MoReS4 in P-6m2 by rev-vdW-DF2 -> density 6.426 g/cm³, mean distance to the nearest neighbour 2.408 Å, lattice constant a 3.175 Å, lattice constant c 12.15 Å, mean distance from the S site to its 3 nearest neighbours 2.408 Å
ScGaN2 in P3m1, +3% biaxial strain in the (11-20) plane by PBEsol -> strain normal to the (11-20) plane -2.349 %
Mo3ReS8 in Imm2, -0.75% uniaxial strain along [100] by PBE+D3(BJ) -> longest distance from Mo to its first shell of neighbours 2.441 Å, mean transverse strain 0.165 %
trigonal Se in P3₂21, trigonal, -2.4% biaxial strain parallel to (0001) by r2SCAN+rVV10 -> lowest optical phonon at the zone centre (negative if imaginary) 116.0 cm⁻¹
PdNbSi₂ in P2₁/m, monoclinic, 6 GPa by PBEsol -> volume 14.4 Å³/atom
Ru₃CoSi₄ in Pm, monoclinic, -1.5% strain applied along the [100] axis by PBE -> net moment 0.07 μB/atom
Bi₂V₃Sc₃ in Amm2, orthorhombic, 0.5 GPa by PBE (remark: doubtful) -> calculated band gap 0.00 eV
Sn3GeSi2 in Imm2 by RPBE -> volume 29.3 Å³/atom